DFT results

Formula	Method	Remark	Result
amorphous Hf67Zr33 oxynitride with 48% N	DFT-r2SCAN	a learned potential made the glass	static relative permittivity 27.2
amorphous Si57B43 oxide	r2SCAN with HSE06's shift	a learned potential made the glass	theoretical Tauc-plot optical bandgap 8.27 eV; refractive index at 633 nm 1.463